First-principles data

WC predicts that layered lithium niobite ((0001) in-plane biaxial strain of +0.5%) has an energy relative to the unstrained cell of 0.826 meV/atom and a mean in-plane stress, positive in tension of 2.793 GPa.
MACE-MPA-0 (machine-learned potential) gives orthorhombic Ni₃Cu₃Sn₂ (Pmm2) (+1% [001] uniaxial strain) an energy relative to the unstrained cell of 0.490 meV/atom and a uniaxial stress, positive in tension of 1.162 GPa.
PBE+D3(BJ) gives orthorhombic Zn₂SSe (Pmn2₁) ((010) in-plane biaxial strain of -0.8%) an energy relative to the unstrained cell of 1.060 meV/atom and a mean in-plane stress, positive in tension of -0.981 GPa.
PET-MAD-S 1.6 (machine-learned potential) gives monoclinic Sn₇Si (Cm) ((001) in-plane biaxial strain of -0.75%) an energy relative to the unstrained cell of 0.892 meV/atom and a mean in-plane stress, positive in tension of -0.589 GPa.
PET-OMat-S (machine-learned potential) predicts that rhombohedral K₃Au₃Sb₂ (R3̄m) (-0.75% [0001] uniaxial strain) has an energy relative to the unstrained cell of 0.165 meV/atom and a uniaxial stress, positive in tension of -0.221 GPa.
PET-MAD-S 1.6 (machine-learned potential) gives trigonal SrAl₂Si₂ (P3̄m1) ((0001) in-plane biaxial strain of -3%) an energy relative to the unstrained cell of 18.29 meV/atom and a mean in-plane stress, positive in tension of -4.332 GPa.
DFT (PBEsol) predicts that rock-salt lanthanum monoarsenide (Fm3̄m) (+1.5% [110] uniaxial strain) has an energy relative to the unstrained cell of 1.700 meV/atom and a uniaxial stress, positive in tension of 1.302 GPa.
PET-OMat-S (machine-learned potential) predicts that monoclinic Li₂NiTiS₄ (P2/m) (-1% [001] uniaxial strain) has an energy relative to the unstrained cell of 0.379 meV/atom and a uniaxial stress, positive in tension of -0.710 GPa.
DFT (PBEsol) gives trigonal ScGaN₂ (P3m1) ((112̄0) in-plane biaxial strain of +4.5%) an energy relative to the unstrained cell of 40.00 meV/atom and a mean in-plane stress, positive in tension of 11.27 GPa.
PET-MAD-S 1.6 (machine-learned potential) gives a 2D slab of MoReS₂Se₂ (ε_biax = +1.5% in plane) an energy relative to the unstrained cell of 4.700 meV/atom and a mean in-plane stress, positive in tension of 1.605 N/m.
PET-OMAD-S (machine-learned potential) gives orthorhombic TiWO₅ (Pmc2₁) (+2% (001) biaxial strain, out-of-plane dimension fixed) an energy relative to the unstrained cell of 1.046 meV/atom and a mean in-plane stress, positive in tension of 0.694 GPa.
r2SCAN meta-GGA gives Nb2WTiO8 (Pm) (+1.6% biaxial strain in the (001) plane, other dimensions held) (remark: doubtful) an energy relative to the unstrained cell of 8.743 meV/atom.